Simulation summary

A surface Hf atom (bonded to 6 O, and to N of the adsorbate; 1.3 Å below the adsorbate-free surface's top heavy atom) beside reacted trisilylamine (split into SiH3 (on O) and H6NSi2 (on Hf)) on bare, unpassivated (-111) surface of the monoclinic polymorph of HfO2 (coverage 0.76 per nm²) was studied in r²SCAN+rVV10 (remark: other products may be lower), where its shortest Hf–O bond length equals 2.06 angstrom, its longest Hf-O bond distance equals 2.31 angstrom and its surface–adsorbate Hf–N bond length equals 2.16 angstrom. (Mg, Hf)-codoped w-GaN with Mg on 12.5% and Hf on 12.5% of cation sites (stress-free, one quasi-random Ga36Mg6Hf6N48 cell) was studied in r²SCAN+rVV10, where its ρ equals 6.382 g/cm³, its effective frequency of polar phonons polarized perpendicular to c equals 536 cm^-1 and its effective polar phonon frequency parallel to c equals 476 cm^-1. Within rev-vdW-DF2 on r²SCAN+rVV10 geometries, one HCl molecule in carbon-doped oxide (SiCOH) with one CH3 for every three Si (amorphous Si30C10O55H30 model) (at one cell's bottleneck, in a ring of 13 Si and 13 O atoms, centred 1.07 Å from the nearest atom of the undisturbed glass, closest contact H to O 1.76 Å) (remark: not checked against measurements; the glass is a bond-switching model; one of the path's saddles is unconfirmed, so the barrier may be too low; the top is approximate, as no saddle converged) is found to have an activation energy of permeability (peak of the lowest-barrier path across the glass, gas-phase reference) of 0.22 eV and an ETS − E_min for diffusion (TS: highest point of the easiest path through the glass, min: lowest-energy site) of 0.64 eV. A Hf atom (in C6H18HfN3; bonded to 3 N, and to 2 N of the surface) of the adsorbed product of the step N-Hf(NEtMe)3* + NH3 → N-Hf(NH2)(NEtMe)2* + HNEtMe (earlier: Hf(NEtMe)4 binds at N-H and loses NEtMe as HNEtMe) on β-Si3N4(0001) with 6.0 NH2 and 6.0 NH per nm² (coverage 0.67 per nm²) was studied in r²SCAN+rVV10 (remark: the product may have lower forms), where its shortest Hf–N bond length equals 2.05 angstrom, its longest Hf-N bond distance equals 2.10 angstrom, its d_min(Hf_ads–N_surf) equals 2.12 angstrom, its largest Hf(adsorbate)–N(surface) bond distance equals 2.57 angstrom and its height above the topmost non-hydrogen atom of the adsorbate-free surface equals 1.5 angstrom. Within HSE06, W on Ga's site with added H near the interface of amorphous Al2O3 on amorphous InGa3Zn2O8 (6.3 Å into the amorphous InGa3Zn2O8 from interface 1) (remark: one site in one model; includes a wider rearrangement of the stack; an unsure charge correction; not checked against measurements) is found to have a ΔE of the passivation reaction with H2 molecules as reference, EF = midgap of a-InGa3Zn2O8 (ΔE < 0 exothermic) of -2.88 eV. H2O on the bare (10-10) surface of wurtzite ZnO (coverage 0.75 per nm², intact) was studied in RPBE-D3//r²SCAN+rVV10, where its adsorption energy E_ads (negative = exothermic) equals -1.14 eV. In_Si-Cu_i in diamond cubic Si in Fd-3m (charge 0, atom: In with 4 Si at 2.50 to 2.60 Å and 1 Cu at 2.69 Å, part of the defect) was studied in HSE06 ΔSCF on r²SCAN geometries (remark: such values missed their lab check, which had only other elements; one k-point can split like atoms by about 0.3 eV), where its ΔEB(In 3d) relative to In_Si (q = -1) equals 0.51 eV. Within harmonic transition-state theory on RPBE//rev-vdW-DF2, the reaction IrO(cod)* → IrO* + cod* on Ir(111) (cod: 1,5-cyclooctadiene) is found to have a log10 of the forward rate constant in s⁻¹ at 200 °C of -1.3, a log10 of the forward rate constant in s⁻¹ at 300 °C of 1.5, a log10 of the forward rate constant in s⁻¹ at 400 °C of 3.5 and a log10 of the backward rate constant in site⁻¹ s⁻¹ at 300 °C and unit coverages of 5.8. Within r²SCAN, an O atom (bonded to 2 In and 2 Zn; 3.48 Å from the defect) at an O vacancy (charge +2; the missing O was bonded to 1 In, 1 Ga and 2 Zn; nearest metals In at 2.2 Å, Zn at 2.6 Å, Zn at 2.8 Å, Ga at 2.9 Å and Zn at 3.0 Å) in amorphous In-Ga-Zn-O (In:Ga:Zn = 5:1:6) (remark: such values missed their lab check; a learned potential made the glass; the structure isn't a minimum in HSE06) is found to have a ¹⁷O NMR quadrupolar coupling parameter C_Q of 1.42 MHz and an asymmetry parameter η of the electric field gradient tensor of 0.73. Within rev-vdW-DF2//r²SCAN+rVV10, the reaction O-H* + Hf(NEtMe)4 → O-Hf(NEtMe)3* + HNEtMe (first ligand exchange) on hydroxylated monoclinic ZrO2(-111), with 2.3 terminal OH, 2.3 bridging OH and 2.3 H2O per nm² (1.33 nm² cell) (remark: not checked against measurements) is found to have a reaction energy from separated reactants to separated products of -1.44 eV, an energy of reaction from isolated reactants to isolated products, at the best site identified of -2.09 eV, a reaction energy from separated reactants to adsorbed products, before desorption of -1.83 eV and a ΔE_des of the gaseous product of 0.39 eV. Within rev-vdW-DF2, an adatom of C on free-standing monolayer phosphorene (remark: the same atoms are lower as another defect; not checked against measurements) is found to have a binding energy of the free neutral atom to the sheet (positive if bound) of 4.85 eV. Within transition-state theory on rev-vdW-DF2//r²SCAN+rVV10, the reaction Mo(NtBu)2(NMe2)2 → Mo(NtBu)(NMe2)2* + NtBu* (Mo(NtBu)2(NMe2)2 = bis(tert-butylimido)bis(dimethylamido)molybdenum) at a full inhibitor layer of trimethoxy(propyl)silane (bound by Si(nPr)(OMe)3 → SiC5H13O2* + CH2O* + ½ H2; 2.0 per nm²) on clean Mo(110) (1.54 nm² cell, gas at 10 Pa) (remark: not checked against measurements; from a constrained structure, not a true saddle; its electronic state is in doubt; the final products' energy is unknown; with estimated vibrations) is found to have a log10(net TOF / s⁻¹) at 150 °C, without competing reactions of -81.1, a log10(net TOF / s⁻¹) at 250 °C, without competing reactions of -66.8 and a log10(net TOF / s⁻¹) at 350 °C, without competing reactions of -57.1. Within HSE06-D3(BJ)//r²SCAN+rVV10, the ligand transfer Cl* + Hacac → acac* + HCl, which hands acac to a top Mg atom (originally bonded to 5 Cl) on MgCl2(10-14) facet (1.56 nm² cell) (remark: r2SCAN+rVV10 missed its lab check on barriers; a higher saddle may lie on the way; a lower path may exist; the saddle may be that of another motion) is found to have an activation barrier relative to the adsorbed state of 1.62 eV, a TS energy relative to separated reactants of 0.38 eV and a reverse activation energy from the adsorbed products of 0.13 eV. Within HSE06 ΔSCF on r²SCAN geometries, an O atom (neighbours Ga at 1.82 Å (which has 4 O), In at 2.19 Å (6 O), In at 2.21 Å (6 O); 2.72 Å from the defect) at an O vacancy holding one H (charge +1; as H on metal; the missing O was bonded to 2 In and 1 Zn; nearest metals In at 2.1 Å, In at 2.1 Å, Zn at 2.2 Å, In at 3.2 Å and Zn at 3.2 Å) in amorphous In-Ga-Zn-O (In:Ga:Zn = 5:1:3) (remark: not checked against measurements; a learned potential made the glass; without the cell's charged background, about 0.2 eV higher per unit of positive charge) is found to have a ΔBE(O 1s) relative to the O mean in the defect-free film of 0.23 eV. Within ωB97M-V//PBE0-D3(BJ), the gas-phase reaction Ti(MeCp)F3 → Ti(MeCp)F2 + F is found to have an enthalpy of bond dissociation at 298 K of 506.4 kJ/mol, a free energy change ΔG for the reaction at 298 K, 1 bar of 461 kJ/mol, a free energy change ΔG for the reaction at 500 K, 1 bar of 431 kJ/mol and a free energy change ΔG for the reaction at 700 K, 1 bar of 401 kJ/mol. Within detailed balance with unit sticking on optB88-vdW//rev-vdW-DF2, CHCOH adsorbed on the Ru(10-15) surface (remark: the same calculation in rev-vdW-DF2 missed its lab check on binding energies) is found to have a log10 k_des(200 °C) in s⁻¹ of -20.7, a log10 k_des(300 °C) in s⁻¹ of -13.9 and a log10 k_des(400 °C) in s⁻¹ of -9.2. Within r²SCAN, orthorhombic antipolar ZrO2 (space group No. 61, Pbca) containing lanthanum on 3.12% and niobium on 3.12% of its cation sites (stress-free, one quasi-random Zr30LaNbO64 cell) (remark: not checked against measurements) is found to have a pseudocubic short-axis length of 5.062 angstrom, an intermediate pseudocubic lattice constant of 5.113 angstrom and a longest pseudocubic axis of 5.279 angstrom. An O atom (bonded to 3 Ga and 1 Zn; 3.86 Å from the defect) at interstitial H (charge -1; as a hydroxyl; nearest metals Ga at 2.3 Å, In at 2.4 Å, Ga at 2.4 Å, Ga at 2.6 Å and In at 3.0 Å) in amorphous InGaZnO4 was studied in LAK on r²SCAN geometries (remark: such values missed their lab check; a learned potential made the glass; metals trap two of the electrons, and in HSE06 such forms are almost never as stable as charge +1; includes a lasting rearrangement of the glass), where its ¹⁷O NMR quadrupolar coupling parameter C_Q equals -2.96 MHz. gaseous RuHCl2⁻ (triplet, anion of: dichlorohydridoruthenium) was studied in ωB97X-D3(BJ), where its ZPE correction equals 0.217 eV. Within transition-state theory on optB88-vdW//r²SCAN+rVV10, the reaction Ta(NMe2)5 → C10H29N5Ta* + H* (by C-H scission; Ta(NMe2)5 = pentakis(dimethylamido)tantalum) at a full inhibitor layer of acetic acid (bound by AcOH → C2H3O2* + ½ H2; 6.7 per nm²) on clean Cu(111) (1.48 nm² cell, gas at 10 Pa) (remark: not checked against measurements; a higher saddle may lie on the way; a product has no bond to the surface, and might desorb; the inhibitors move aside, over an unknown barrier; with estimated vibrations) is found to have a base-10 logarithm of the reverse rate coefficient in s⁻¹ at 250 °C of 3.3. Within scalar-relativistic r²SCAN, a two-atom system of uncharged In and Bi in free space (lowest electronic state found, spin-unrestricted) is found to have a spin-squared expectation value ⟨S²⟩ at 2.6 Å of 2.02. Within PBE0-D3(BJ)//ωB97X-D3(BJ), the dissociative attachment of a free electron to SiFClBr2 (gas phase, products SiFClBr⁻ and Br) (remark: not checked against measurements) is found to have a thermochemical threshold at 0 K of 1.13 eV. Reacted WCl5 (split into Cl3W (on Al and Ru) and 2 × Cl (on Al and Ru)) on pristine RuAl(110) (coverage 1.00 per nm²) was studied in r²SCAN on r²SCAN+rVV10 geometries (remark: other products may be lower), where its surface work function in the presence of the adsorbate equals 4.93 eV. wurtzite GaN with Zn on 6.25% of the cation sites and Mo on 2.08% of the cation sites (stress-free, one quasi-random Ga44Zn3MoN48 cell) was studied in HSE06 (remark: not checked against measurements), where its √(C33^D/ρ) equals 7.85 km s⁻¹.